DFT results

r2SCAN+rVV10 run on ordered Hg0.5Cd0.5AsP (C222) finished: net spin moment = 0.00 μ_B/atom
DFT-r2SCAN run on IrZrMgCa6 (P4/nmm) (remark: the magnetic order is undecided) finished: net spin moment = 0.06 μ_B/atom
r2SCAN+rVV10 run on InAsS3 (Pnma) finished: net spin moment = 0.00 μ_B/atom
DFT-r2SCAN run on Al9Mn6Si (P4/mmm) finished: net spin moment = 0.69 μ_B/atom
r2SCAN+rVV10 run on In4PbSrI8 (I-4) finished: net spin moment = 0.00 μ_B/atom
DFT-r2SCAN run on Ti15ScMg3N20 (R3m) finished: net spin moment = 0.00 μ_B/atom
rev-vdW-DF2 run on NF3 (R3m) finished: net spin moment = 0.00 μ_B/atom
DFT-PBEsol run on SnPdTi (P-4m2) finished: net spin moment = 0.00 μ_B/atom
r2SCAN+U run on WSnO4 (Cmmm) finished: net spin moment = 0.00 μ_B/atom
r2SCAN+rVV10 run on TlAgMn3Te4 (Ima2) finished: net spin moment = 0.00 μ_B/atom
DFT-r2SCAN run on trigonal BaSi2 (P-3m1) finished: net spin moment = 0.00 μ_B/atom
DFT-r2SCAN run on PtNi2Fe (Cmcm) finished: net spin moment = 1.30 μ_B/atom
DFT-r2SCAN run on Cr3Li8Si6F6 (I4/mmm) (remark: the magnetic order is undecided) finished: net spin moment = 0.09 μ_B/atom
DFT-r2SCAN run on Ac4Si3 (I-43d) finished: net spin moment = 0.00 μ_B/atom
DFT-r2SCAN run on RaTe (Fm-3m) finished: net spin moment = 0.00 μ_B/atom
r2SCAN+rVV10 run on MnSi4Te2 (P-3m1) finished: net spin moment = 0.00 μ_B/atom